Simulation summary

At the PBEsol level, rhombohedral RhCo3Ag (R3m, rhombohedral) shows a density of states within about 0.2 eV of the Fermi level of 1.091 states/eV per atom, a spin polarisation near the Fermi level of -50.02 % and a largest spin moment on one atom of 1.792 μB.

According to HSE06, tetragonal BaV5O8 (P4/m, tetragonal) has a calculated band gap of 0.00 eV.

According to GW (G0W0 from PBE), orthorhombic TiSSe (I2_12_12_1, orthorhombic) (uniaxial strain ∥ [010]: +2%) has a calculated band gap of 2.25 eV.

At the rSCAN level, orthorhombic In4GaScP6 (Pmm2, orthorhombic) shows a calculated band gap of 1.40 eV.

According to PBEsol, tetragonal SnIn2Se2Te2 (I-4m2, tetragonal) has a volume of 28.2 Å³/atom.

At the r2SCAN level, AgH2OCl (Pmma) shows a mean electron mass of 0.38 m_e.

At the revTPSS level, monoclinic ordered GeTe0.5S1.5 (C2, monoclinic) shows a mean electron mass of 0.45 m_e.

At the HSE06+D3(BJ) level, monoclinic TaMo3Se6Te2 (Cm, monoclinic) (uniaxial strain ∥ [100]: +2%) shows a calculated band gap of 0.00 eV.